CaAu2 (space group Imma) / r²SCAN / temperature coefficient of resistivity at 300 K 0.34 % per K / ρ(77 K) 2.9 micro-ohm cm / lowest 8 nm nanowire resistivity among the three axes at 300 K 22 micro-ohm cm / current-weighted electron mean free path at 300 K 13 nm / τ_Drude (300 K) 13 fs / κ_e (Wiedemann–Franz, 300 K) 56 W m⁻¹ K⁻¹
Hf4BN3 (space group Pm-3m) / r²SCAN / Drude plasma frequency 5.8 eV / rms Fermi velocity 0.77 ×10⁶ m/s / D(E_F) including both spins 0.26 per eV per atom / λ_e-ph 0.60 / λ_tr 0.74 / phonon energy at which the cumulative transport electron-phonon coupling reaches half its total 20 meV
Cs3AlGe2O7 (space group C2/c) / r²SCAN (remark: without LO-TO splitting) / maximum zone-center phonon frequency (no LO-TO splitting) 879 cm^-1
Mg6CdZnO8 (space group P4/mmm), evaluated at temperature T = 300 K / r²SCAN / median MFP of heat-carrying phonons 64 nm / median heat-carrier speed 4.5 km/s / thermal-conductivity-weighted median phonon lifetime 16 ps
Ba2CoUO6 (space group Fm-3m) / r²SCAN+U / net spin moment 0.00 μB per atom
Ba3Fe2O6 (space group I4/mmm), at 600 K / r²SCAN+U / frequency at which the normalised accumulated lattice thermal conductivity reaches 50% 57 cm^-1 / frequency at which the normalised accumulated lattice thermal conductivity reaches 90% 302 cm^-1
Sr7CaPd2O12 (space group R32) / r²SCAN / elastic stiffness constant C11 174 GPa / elastic stiffness constant C12 70.4 GPa / elastic stiffness constant C13 64.1 GPa / elastic stiffness constant C33 227 GPa / elastic stiffness constant C44 63.9 GPa / elastic stiffness constant C14 5.8 GPa
Cd(H2PO3)2·H2O (space group P-1) / HSE / electronic part of the relative permittivity (ε_el) 2.52 / optical index n 1.59 / linear birefringence 0.070 / sub-bandgap reflectance 0.051 / clamped-ion polarisability 13.0 Å³ per formula unit
half-Heusler ScNiSb / r²SCAN (remark: signs depend on the cell's orientation) / electronic contribution to the electro-optic coefficient r41 2.08 pm/V
Cu2CoB2O6 (space group P21/c) / r²SCAN+U and HSE06 / static relative permittivity 7.1
NbV2Al (space group Fm-3m), at 600 K / r²SCAN / lattice thermal conductivity 28 W m⁻¹ K⁻¹ / k_L (no isotope scattering) 28 W m⁻¹ K⁻¹ / phonon thermal conductivity κ_ph in grains of size 100 nm 20 W m⁻¹ K⁻¹ / phonon thermal diffusivity D_ph 11 mm²/s / volumetric specific heat at constant volume 2.60 MJ/(m³ K) / heat-capacity-weighted relative anharmonic linewidth (% of phonon frequency) 0.59
PtS2 (space group R-3m) / HSE06 + spin-orbit coupling / thermoelectric power of the undoped crystal at 900 K with density-of-states scattering -296 uV/K